Simulation summary

compound & space group & case & theory & strain energy E$_{s}$ [meV per atom] & mean in-plane normal stress in the tension-positive convention [GPa] \\
\hline
beta′-MoO3 & P21/c & -1% biaxial strain in the (001) plane & DFT-r2SCAN & 0.708 & -0.985 \\